Computed values

* Si₂CN₄ [Aea2]: QSGW calculated smallest direct gap 7.662 eV
* HgPt₄Cd₃ [I4/mmm]: DFT-r2SCAN volume 17 Å³/atom
* Al₂Ni₄ZrHf [P6̄m2]: DFT-HSE06 bulk modulus 163 GPa
* MgRbSbI₆ [P312]: MACE-MPA-0 (machine-learned potential) volume 49 Å³/atom
* BiZnBr [Cmcm]: optPBE-vdW formation energy -0.5 eV/atom
* Al₄InPAs₄ [R3m], -0.75% uniaxial strain along [0001]: OFR2 energy relative to the unstrained cell 0.616 meV/atom, uniaxial stress, positive in tension -0.970 GPa
* ZnCaO₂ [P3₁21]: MACE-MPA-0 (machine-learned potential) bulk modulus 97 GPa
* SnSiO₄ [Cmmm]: G0W0+BSE refractive index at 589 nm with excitons 1.892
* hexagonal yttrium disilicide: DFT-HSE06 density of states within about 0.2 eV of the Fermi level 0.580 states/eV per atom, mean Fermi velocity 6.765 10⁵ m/s
* W₂TaHfC₄ [Cmmm], on the lattice of HfTaNb2C4: WC calculated band gap 0.0 eV
* CuNa₂As [Cmcm]: DFT-HSE06 lattice constant a 8.837 Å, lattice constant b 7.194 Å, lattice constant c 5.327 Å, density 3.617 g/cm³, mean distance to the nearest neighbour 2.677 Å, mean distance from Na to its 15 nearest neighbours 3.322 Å
* Ga₄LaCa [Imm2]: HISS bulk modulus 61 GPa
* ZnMgLi₂Sb₂ [P4̄m2]: PET-OMat-S (machine-learned potential) volume 23 Å³/atom
* SnMg₄SiO₈ [F4̄3m]: rigid-ion Morse (force field) volume 11 Å³/atom
* GaCu₂AsSe₄ [I4̄2m]: CAM-B3LYP volume 24 Å³/atom
* PdLaTe [P6̄m2]: AM05+SOC density of states within about 0.2 eV of the Fermi level 0.774 states/eV per atom, mean Fermi velocity 3.411 10⁵ m/s
* Al₄Ga₃Zn [Imm2]: PET-OMAD-S (machine-learned potential) (remark: without LO-TO splitting) highest zone-center phonon frequency 330 cm-1
* SnPdNi₂ [P6₃/mmc]: DFT-r2SCAN density of states within about 0.2 eV of the Fermi level 0.617 states/eV per atom
* Sn5Si3 [P-43m]: SOGGA bulk modulus 57 GPa
* silver zinc phosphate [I4̄]: DFT-HSE06 calculated band gap 3.8 eV
* Ba2InO3Cl [P4/nmm]: r2SCAN+D3(BJ) volume 19 Å³/atom
* La2VAsO8 [I-4m2]: DFT-r2SCAN density 4.872 g/cm³, mean distance to the nearest neighbour 1.834 Å, lattice constant a 7.431 Å, lattice constant c 6.563 Å, mean distance from V to its 4 nearest neighbours 1.716 Å, mean distance from As to its 4 nearest neighbours 1.700 Å
* InAgGeSe₄ [I4̄], +1.5% uniaxial strain along [001], other dimensions held: DFT-PBEsol (remark: without LO-TO splitting) highest zone-center phonon frequency 268 cm-1
* omega-titanium, -1.2% uniaxial strain along [1-100]: DFT-HSE06 lowest optical phonon at the zone centre (negative if imaginary) 116.1 cm⁻¹
* Ga₂InAlSb₃As [Cm]: DFT-HSE06 volume 29 Å³/atom
* Bi₃AlGa₃As [Pm]: MACE-MPA-0 (machine-learned potential) shear modulus (Hill average) 17.51 GPa, Young's modulus (Hill average) 46.52 GPa, Poisson's ratio (Hill average) 0.329, longitudinal speed of sound in a polycrystal 3.283 km/s, transverse speed of sound in a polycrystal 1.659 km/s, elastic Debye temperature 177.0 K
* Zn₆NbZr [P4/mmm]: PET-OMat-S (machine-learned potential) volume 16 Å³/atom
* HfSi2C3 [P3m1]: WC (remark: doubtful) mean electron effective mass 0.69 m_e
* Zn₄Cd₃S₆Se [R3m]: DFT-r2SCAN volume 22 Å³/atom
* CaSr₃K₂Rb₂Sb₄ [Fmm2]: r2SCAN+D3(BJ) calculated smallest direct gap 1.791 eV
* PbSnSi₆ [P4̄2m], on the lattice of SnGeSi6: DFT-r2SCAN mean distance to the nearest neighbour 2.384 Å, mean distance from the Pb site to its 4 nearest neighbours 2.546 Å
* Zn₂Mg₂S₃Te [R3m]: DFT-HSE06 calculated smallest direct gap 1.244 eV